| Formula | Symmetry | Theory | Shear modulus [GPa] | Young's modulus [GPa] |
|---|---|---|---|---|
| BaNb2O3 | I4/mmm | r2SCAN meta-GGA | 60 | 159 |
| Ag5In16Ni8Zn | #156 | r2SCAN meta-GGA | 43 | 112 |
| Co3LiO6 | #12 | r2SCAN meta-GGA | 43 | 110 |
| LaNiSn3 | #65 | r2SCAN meta-GGA | 47 | 118 |
| Ir3PtSn4 | #146 | r2SCAN meta-GGA | 32 | 88 |
| BiIn2Te | #166 | r2SCAN+rVV10 | 21 | 55 |
| AsNaP5Pd3 | #14 | DFT (PBEsol) | 44 | 115 |
| O32Rh16Sr5 | #10 | r2SCAN meta-GGA | 49 | 128 |
| AlAsBeS4Zn3 | #5 | r2SCAN meta-GGA | 42 | 106 |
| CuPt2O3 | C2/m | r2SCAN meta-GGA | 57 | 156 |
| In3KSe6Tl2 | #12 | r2SCAN+rVV10 | 23 | 60 |
| AgAu2NaO6Ti2 | #5 | r2SCAN meta-GGA | 49 | 130 |
| Mg5O15Ta4 | #1 | r2SCAN meta-GGA | 96 | 242 |
| Cd2Pd5Th | #139 | r2SCAN meta-GGA | 45 | 122 |
| As16Ba7CuFe8O44 | #1 | r2SCAN+U | 33 | 84 |
| Ba3Bi2O8 | #166 | DFT (PBEsol) | 14 | 38 |
| L21 Fe2MnSi | - | r2SCAN meta-GGA | 138 | 344 |
| Sb6Sn5 | #166 | r2SCAN meta-GGA | 17 | 46 |
| Ag23F48KNi7Y | #2 | r2SCAN+U | 15 | 41 |
| HfK2S4SeZn2 | #15 | r2SCAN meta-GGA | 17 | 43 |
| MoSi2N4 | R3m | r2SCAN+rVV10 | 87 | 213 |
| Y3TaO7 | C2221 | r2SCAN meta-GGA | 87 | 218 |
| LuNi | #63 | r2SCAN meta-GGA | 29 | 80 |
| WB3 (tungsten triboride) | #164 | r2SCAN meta-GGA | 250 | 592 |
| Cl2NTi2 | #164 | r2SCAN meta-GGA | 26 | 66 |
| Cs2MgTe2 | #72 | r2SCAN+rVV10 | 5 | 13 |
| CCl2LaSc | #11 | r2SCAN meta-GGA | 16 | 40 |
| Ba3SiO | R-3c | r2SCAN+rVV10 | 22 | 56 |
| In3S8ScTl4 | #9 | r2SCAN+rVV10 | 7 | 19 |
| L12 Ir3Sc | #221 | r2SCAN meta-GGA | 121 | 316 |
| AlV2Se4 | P-1 | r2SCAN+rVV10 | 46 | 114 |
| AlLi3P2 | #64 | r2SCAN+rVV10 | 46 | 106 |